Task: estimate the ωB97M-V//ωB97X-D3(BJ) result for gaseous TiEt (name: ethyltitanium).
Answer: Ti 4s share of the extra electron's orbital in the relaxed anion 70 %, Ti 3d share of the extra electron's orbital in the relaxed anion 6 %, share of the extra electron's orbital in the relaxed anion that lies outside the free atoms' occupied shells 18 % and root-mean-square radius of the extra electron's orbital in the relaxed anion 2.8 Å

Task: estimate the ωB97M-V//ωB97X-D3(BJ) result for gaseous TiF(OH) (name: fluoro(hydroxo)titanium).
Answer: Ti 4s share of the extra electron's orbital in the relaxed anion 66 %, Ti 3d share of the extra electron's orbital in the relaxed anion 27 %, share of the extra electron's orbital in the relaxed anion that lies outside the free atoms' occupied shells 7 % and root-mean-square radius of the extra electron's orbital in the relaxed anion 2.4 Å

Task: estimate the ωB97M-V//ωB97X-D3(BJ) result for gaseous Ti(NMe2)2 (name: bis(dimethylamido)titanium).
Answer: Ti 4s share of the extra electron's orbital in the relaxed anion 54 %, Ti 3d share of the extra electron's orbital in the relaxed anion 21 %, share of the extra electron's orbital in the relaxed anion that lies outside the free atoms' occupied shells 21 % and root-mean-square radius of the extra electron's orbital in the relaxed anion 2.8 Å

Task: estimate the ωB97M-V//ωB97X-D3(BJ) result for gaseous TiF(NH2) (name: amidofluorotitanium).
Answer: Ti 4s share of the extra electron's orbital in the relaxed anion 62 %, Ti 3d share of the extra electron's orbital in the relaxed anion 24 %, share of the extra electron's orbital in the relaxed anion that lies outside the free atoms' occupied shells 12 % and root-mean-square radius of the extra electron's orbital in the relaxed anion 2.5 Å